DFT results

1. fluorite-type PtSn2, gallium dopant on a tin site (Ga_Sn), 1 in 16: GGA-PBEsol density of states within about 0.4 eV of the Fermi level 0.317 states/eV per atom
2. AsGaInSb in R3m, zinc dopant on a gallium site (Zn_Ga), under +1.5% of biaxial strain in the (0001) plane (on the ordered crystal's own axes), 25% Zn: revTPSS density of states within about 0.4 eV of the Fermi level 0.195 states/eV per atom
3. HfSi4Ti3 in Pm, niobium dopant on a titanium site (Nb_Ti) (site 3 of 3), 16.7% Nb: GGA-PBE density of states within about 0.4 eV of the Fermi level 0.393 states/eV per atom
4. TiNb2MoN4 in P-3m1: GGA-PBE density of states within about 0.4 eV of the Fermi level 0.381 states/eV per atom
5. rock-salt zirconium(IV) carbide in Fm-3m, tantalum dopant on a zirconium site (Ta_Zr), 1 in 16: GGA-PBEsol density of states within about 0.4 eV of the Fermi level 0.171 states/eV per atom
6. PtSe2Te2Ti in P-3m1, rhodium dopant on a platinum site (Rh_Pt), 1 in 4: r2SCAN+D3(BJ) density of states within about 0.4 eV of the Fermi level 0.515 states/eV per atom, spin polarisation near the Fermi level 21.24 %, net spin moment of the cell 0.662 μB, largest spin moment on one atom 0.205 μB
7. CoCu5 in R-3m: GGA-PBEsol density of states within about 0.4 eV of the Fermi level 0.812 states/eV per atom, spin polarisation near the Fermi level -56.82 %, largest spin moment on one atom 1.424 μB
8. Co3NiSi8 in Pm-3m, Sn substituting for Si, 1 in 16: DFT-LDA density of states within about 0.4 eV of the Fermi level 0.256 states/eV per atom
9. As3Ge in Im-3m: r2SCAN meta-GGA (remark: doubtful) density of states within about 0.4 eV of the Fermi level 0.362 states/eV per atom
10. Si2CGe in P3m1, neutral Ge-on-Si antisite (4-fold site), 36-atom cell: r2SCAN+D3(BJ) density of states within about 0.4 eV of the Fermi level 0.163 states/eV per atom
11. HfZrTiN3 in P3m1, Sc substituting for Zr, 11.1% Sc: optB88-vdW density of states within about 0.4 eV of the Fermi level 0.345 states/eV per atom
12. TaNbN2 in Pm, neutral Ta vacancy (site 3 of 3), 24-atom cell: revTPSS density of states within about 0.4 eV of the Fermi level 0.248 states/eV per atom
13. Nb3Re2Sc in Cm: rev-vdW-DF2 density of states within about 0.4 eV of the Fermi level 0.573 states/eV per atom
14. Al2Pt3Zn3 in Pm: r2SCAN+SOC density of states within about 0.4 eV of the Fermi level 0.280 states/eV per atom
15. W2B in I4/mcm, neutral N interstitial, 24-atom cell: r2SCAN meta-GGA density of states within about 0.4 eV of the Fermi level 0.480 states/eV per atom
16. BaAl4 in Immm, under -3% of biaxial strain in the (100) plane: GGA-PBE density of states within about 0.4 eV of the Fermi level 0.296 states/eV per atom
17. La2Mg17 in R-3m: r2SCAN meta-GGA density of states within about 0.4 eV of the Fermi level 0.421 states/eV per atom
18. α-titanium in P63/mmc, substitutional magnesium atom (Mg_Ti), 4.17% Mg: GGA-PBE density of states within about 0.4 eV of the Fermi level 1.252 states/eV per atom
19. SnSi2Ge3 in P3m1: r2SCAN+rVV10 density of states within about 0.4 eV of the Fermi level 0.058 states/eV per atom
20. AlAsBiGa in R3m, zinc dopant on a gallium site (Zn_Ga), 1 in 7: DFT-LDA density of states within about 0.4 eV of the Fermi level 0.111 states/eV per atom
21. Ag7Au2In3 in Amm2: r2SCAN meta-GGA density of states within about 0.4 eV of the Fermi level 0.238 states/eV per atom
22. N3NbTiZr in Imm2, neutral vacancy on the niobium sublattice (V_Nb), 30-atom cell: r2SCAN meta-GGA density of states within about 0.4 eV of the Fermi level 0.337 states/eV per atom
23. Al2ILa2 in P63/mmc, neutral lanthanum antisite on the aluminum site (La_Al), 30-atom cell: GGA-PBEsol density of states within about 0.4 eV of the Fermi level 0.545 states/eV per atom
24. Al4CuRu in P4/mmm, neutral copper antisite on the ruthenium site (Cu_Ru), 24-atom cell: GGA-PBE density of states within about 0.4 eV of the Fermi level 0.363 states/eV per atom